r2SCAN gives tetragonal Cs₃H₇Sr₂ [I4/mmm, #139] a density of 3.23 g/cm3, a formation energy with respect to competing phases of 18 meV atom⁻¹ and a cohesive energy of 2.28 eV atom⁻¹. r2SCAN gives cubic AuCu₇ [Fm3̄m, #225] a density of 10.85 g/cm3, a formation energy with respect to competing phases of 24 meV atom⁻¹, a cohesive energy of 3.82 eV atom⁻¹ and a DOS at the Fermi level of 0.27 per eV per atom. vdW-DF3-opt2 gives GaAsSe [Pnma] a density of 5.06 g/cm3 and a formation energy with respect to competing phases of 26 meV atom⁻¹. r2SCAN+rVV10 predicts that monoclinic Cs₂Pb₂Te₃ [C2/c, #15] has a density of 5.89 g/cm3, a formation energy with respect to competing phases of 4 meV atom⁻¹ and a cohesive energy of 3.00 eV atom⁻¹.